According to r²SCAN+rVV10, SiMe3(OH) adsorbed on bare cubic TaN(100), distorted (coverage 0.65 per nm², intact) (remark: the thin slab distorts; the surface is metastable, as it has a lower form; at best metastable, as a reacted form is lower in r2SCAN+rVV10) has a shortest interfacial O-Ta bond, adsorbate O to substrate Ta of 2.21 angstrom, a largest Δd(Si-O) on adsorption of 0.036 angstrom and a largest Δd(O-H) on adsorption of 0.021 angstrom.